Computed values

| Compound | Space group | System | Theory | Remark | Result | experiment |
|---|---|---|---|---|---|---|
| NiPtCo<sub>4</sub>Fe<sub>4</sub> | No. 38 | at 5 GPa | PBEsol | - | net magnetic moment μ 1.68 μ_B/atom | - |
| CdK<sub>2</sub>SiTe<sub>4</sub> | No. 121 | - | PET-MAD-S 1.6 (machine-learned potential) | - | Voigt–Reuss–Hill shear modulus 11.37 GPa; Young's modulus E in the Hill approximation 28.61 GPa; c<sub>11</sub> 31.49 GPa; c<sub>12</sub> 13.55 GPa; c<sub>13</sub> 8.79 GPa; c<sub>33</sub> 55.41 GPa | - |
| Au<sub>3</sub>Pd<sub>3</sub>Mn<sub>2</sub> | No. 47 | - | HISS | - | net magnetic moment μ 1.21 μ_B/atom | - |
| ordered Ge<sub>0.5</sub>Si<sub>0.5</sub>O<sub>2</sub> | No. 43 | +3% uniaxial strain along [001], other dimensions held | HSE06+BSE | - | E<sub>B</sub> of the lowest-lying direct exciton 1.288 eV; refractive index at 589 nm including excitonic effects 1.618 | - |
| Mo<sub>3</sub>Ta<sub>5</sub>N<sub>8</sub> | No. 38 | - | MACE-MPA-0 (machine-learned potential) | - | softest optical mode frequency at q = 0 (negative if unstable) -62.88 cm-1 | - |
| AgLaOSe | No. 129 | - | GW (G₀W₀@r2SCAN) | - | calculated VBM–CBM gap 2.33 eV | - |
| C<sub>10</sub>H<sub>6</sub>Cl<sub>2</sub>N<sub>2</sub>S<sub>2</sub> | No. 2 | at 3 GPa | r2SCAN+D3(BJ) | without LO-TO splitting | highest Γ-point phonon frequency 3260 cm-1 | - |
| GaMn<sub>3</sub> | No. 225 | - | r²SCAN | not the ground state | net magnetic moment μ 2.73 μ_B/atom | GaMn3 (cubic D0_3, Fm-3m): saturation moment per atom 0.133 μB (film, 300 K, on V-buffered MgO, possible atomic disorder) |